{"formula": "C49 hafnium digermanide (001) surface", "case": "t_film = 7.5 Å", "xc": "r2SCAN meta-GGA", "surface energy [J/m2]": 1.21}
{"formula": "rutile vanadium(IV) oxide (100) surface", "sg": "#136", "case": "t_film = 9.1 Å", "xc": "RPBE", "remark": "doubtful: it includes the strain energy of another functional's geometry", "surface energy [J/m2]": 0.28}
{"formula": "Pb3Se2Te", "sg": "C2/m", "case": "(010) surface, 6.7 Å film", "xc": "DFT (PBE)", "surface energy [J/m2]": 0.44}
{"formula": "AuCu2", "sg": "P-3m1", "case": "(11-20) surface, 5.4 Å film", "xc": "DFT (PBE)", "surface energy [J/m2]": 1.17}
{"formula": "Föppl-structure dilithium peroxide (11-20) surface", "case": "t_film = 7.9 Å", "xc": "MACE-MPA-0 (machine-learned potential)", "surface energy [J/m2]": 0.89}
{"formula": "In2MgN2 (11-20) surface", "sg": "#166", "case": "t_film = 5.0 Å", "xc": "DFT (PBE)", "surface energy [J/m2]": 1.14}
{"formula": "Cd2SeTe2Zn (010) surface", "sg": "#44", "case": "t_film = 6.6 Å", "xc": "DFT (PBEsol)", "surface energy [J/m2]": 0.34}
{"formula": "hcp Zn", "sg": "P63/mmc", "case": "(0001) surface, 9.8 Å film", "xc": "WC", "remark": "doubtful: it includes the strain energy of another functional's geometry", "surface energy [J/m2]": 0.50, "expt.": "surface energy = 0.575 J/m² (hcp, single crystal, (0001) face, cleavage)"}